DFT results

formula & space group & system & theory & remark & result \\
\hline
Sr4MnTi3O12 & R-3m & - & r2SCAN+U with the gap of HSE06, with independent particles & - & k (film, λ = 248 nm) 1.03; real part of the film's complex refractive index at 248 nm 2.81 \\
LiCrBr4 & P2/c, monoclinic & temperature: 300, mass of: Li, mass: 52.0 & Boltzmann equation in r2SCAN+rVV10, with Li's mass set to 52 & without scattering by spins & κL along b at 300 K (r2SCAN, phonon BTE, modified mass for one element) 1.43 W/(m·K); r²SCAN Boltzmann transport lattice thermal conductivity κ_lat along c at 300 K with an artificial mass for one element 2.18 W/(m·K) \\